Computed values

Crystal & Space group & Functional & K$_0$ [GPa] \\
\hline
ordered LiTa$_{0.5}$Nb$_{0.5}$O$_3$ & R3 & PBE & 111 \\
scandium yttrium indium oxide (Sc$_2$YInO$_6$) & R3 & MACE-MPA-0+D3(BJ) (machine-learned potential) & 160 \\
ordered TaW$_{0.5}$Mo$_{0.5}$ & Immm & EAM (force field) & 234 \\
ordered Hg$_{0.75}$Zn$_{0.25}$S$_{0.5}$Te$_{0.5}$ & Cm & PBEsol & 51 \\
tantalum vanadium boride (Ta$_3$V$_3$B$_4$) & P2/m & PBEsol & 269 \\
yttrium scandium nitride (YSc$_7$N$_8$) & C2/m & PET-OMat-S (machine-learned potential) & 187 \\
In3NPSb & P3m1 & PBEsol & 62 \\
NbCoPb & F-43m & MACE-MPA-0 (machine-learned potential) & 172 \\
Zr$_4$CN$_3$ & Pm$\bar{3}$m & MACE-MPA-0 (machine-learned potential) & 246 \\
ordered RbAuI$_{0.5}$Br$_{2.5}$ & P1 & PBEsol & 15 \\
Ga3PAsSb & Imm2 & MACE-MPA-0 (machine-learned potential) & 60 \\
manganese iron aluminum fluoride (MnFeAl$_2$F$_{10}$) & C2/m & SevenNet-l3i5 (machine-learned potential) & 93 \\